Within vdW-DF2, a neutral silicon vacancy defect (site 2 of 2) in Fe2AlSi (Pm-3m) (32 atoms per supercell, pure elements as reference) (remark: doubtful: it includes the strain energy of another functional's geometry) is found to have an E_f of 2.28 eV.

A neutral tellurium vacancy defect (site 3 of 7) in Cd6HgTe7 (R3m) (42 atoms per supercell, pure elements as reference) was studied in MACE-MPA-0 (machine-learned potential), where its E_f equals 2.52 eV.